Computed values

Formula  System  Theory  Remark  Initial-state Ga 1s core-level binding energy shift relative to the Ga average in the defect-free film [eV]  Initial-state Ga 1s core-level binding energy shift relative to the same atom in the defect-free structure [eV]
a-InGaZnO₄ (cooling rate 3 K/ps)  Ga atom (neighbours O at 1.82, 1.84 and 1.88 Å; H at 1.63 Å; nearest metal In at 2.89 Å; 1.63 Å from the defect) at interstitial H (charge -1; as H on metal; nearest metals Ga at 1.6 Å, In at 2.1 Å, Zn at 2.6 Å, Zn at 3.2 Å and Zn at 3.3 Å)  r2SCAN meta-GGA  not checked against measurements; a learned potential made the glass; usually not the lowest form at this charge; includes a lasting rearrangement of the glass; without the cell's charged background, about 0.2 eV higher per unit of positive charge; with the core hole its sign may differ  0.05  0.28